[r2SCAN] Sc2Ti3Ge3 (P6_3/mcm), (10-12)-oriented surface: workfunction = 3.8 eV
[r2SCAN] HfW2O6 (P2_1/c), (11-1)-oriented surface: workfunction = 5.0 eV